Calculations on the gas-phase reaction Si(OMe)3(OSiMe3) → Si(OMe)3 + OSiMe3 with CCSD(T)//PBE0-D3(BJ) (remark: not checked against measurements) yield a bond dissociation enthalpy at 298 K of 609.1 kJ/mol.